According to PET-OMAD-S (machine-learned potential), PbGeBi$_{2}$Te$_{5}$ in P1 has a formation energy per atom of -0.17 eV atom⁻¹.

According to DFT-r2SCAN, ordered SnSe$_{0.25}$S$_{1.75}$ in R3m (remark: doubtful: it includes the strain energy of another functional's geometry) has a formation energy per atom of -0.50 eV atom⁻¹.

According to PBE+D3(BJ), Pb3Si2GeCl18 in R32 has a formation energy per atom of -1.09 eV atom⁻¹.

At the PET-OMAD-S (machine-learned potential) level, SnGeSb2Te5 in Cm shows a formation energy per atom of -0.11 eV atom⁻¹.

According to DFT-PBE, LiAu$_{3}$ in Pm$\bar{3}$m (remark: doubtful: it includes the strain energy of another functional's geometry) has a formation energy per atom of -0.35 eV atom⁻¹.

According to SevenNet-0 (machine-learned potential), Cd$_{3}$SeTe$_{2}$ in I$\bar{4}$m2 has a formation energy per atom of -0.53 eV atom⁻¹.

At the r2SCAN+rVV10 level, Bi$_{2}$Sb$_{2}$S$_{3}$TeSe$_{2}$ in Pm (remark: doubtful: it includes the strain energy of another functional's geometry) shows a formation energy per atom of -0.36 eV atom⁻¹.

According to DFT-PBE, In3P2As in Pm (remark: doubtful: it includes the strain energy of another functional's geometry) has a formation energy per atom of -0.21 eV atom⁻¹.

According to DFT-PBE, CsK2ScV2O8 in P-3m1 has a formation energy per atom of -2.60 eV atom⁻¹.

At the PET-OMAD-S (machine-learned potential) level, a 2D slab of Hf$_{3}$ZrS$_{2}$Se$_{4}$Te$_{2}$ shows a formation energy per atom of -1.26 eV atom⁻¹.

At the DFT-PBE level, CsSnI$_{3}$ in Pnma shows a formation energy per atom of -1.10 eV atom⁻¹.

At the PET-OMat-S (machine-learned potential) level, collapsed tetragonal CaFe$_{2}$As$_{2}$ shows a formation energy per atom of -0.52 eV atom⁻¹.

According to DFT-PBEsol, Ni$_{2}$Cu$_{3}$ in C2/m has a formation energy per atom of 0.02 eV atom⁻¹.

According to PET-MAD-S 1.6 (machine-learned potential), Zn$_{6}$SeS$_{2}$Te$_{3}$ in P31m has a formation energy per atom of -0.72 eV atom⁻¹.

According to DFT-r2SCAN, Y3Sc3FeSbP in Pm has a formation energy per atom of -0.65 eV atom⁻¹.

At the SevenNet-0+D3(BJ) (machine-learned potential) level, ordered In0.5Ga0.5AlO3 in Cm, #8 shows a formation energy per atom of -2.42 eV atom⁻¹.

When Ga2O3 (C2/m) is measured, the formation enthalpy is -1089.1 kJ/mol (monoclinic, 298 K). According to optB86b-vdW, β-Ga$_{2}$O$_{3}$ in C2/m (remark: doubtful: it includes the strain energy of another functional's geometry) has a formation energy per atom of -2.05 eV atom⁻¹.

At the WC level, ordered Hf$_{0.25}$Zr$_{0.75}$N in Pmmm (remark: doubtful: it includes the strain energy of another functional's geometry) shows a formation energy per atom of -1.93 eV atom⁻¹.

According to DFT-PBE, Zr$_{5}$SiSb$_{3}$ in P6$_{3}$/mcm (remark: doubtful: it includes the strain energy of another functional's geometry) has a formation energy per atom of -0.79 eV atom⁻¹.

At the PET-MAD-S 1.6 (machine-learned potential) level, Zr3TiN2 in Amm2 shows a formation energy per atom of -1.41 eV atom⁻¹.

At the DFT-r2SCAN level, LaSnPb$_{2}$ in P4/mmm shows a formation energy per atom of -0.56 eV atom⁻¹.

According to PET-OMat-S (machine-learned potential), Hg$_{2}$PI in R3m (remark: doubtful: it includes the strain energy of another functional's geometry) has a formation energy per atom of -0.06 eV atom⁻¹.

At the DFT-PBEsol level, Sr2ZrMnO6 in P4/mmm (remark: not the ground state; doubtful: it includes the strain energy of another functional's geometry) shows a formation energy per atom of -2.86 eV atom⁻¹.

At the AM05 level, TaNbTi6Si8 in Fmmm (remark: doubtful: it includes the strain energy of another functional's geometry) shows a formation energy per atom of -0.57 eV atom⁻¹.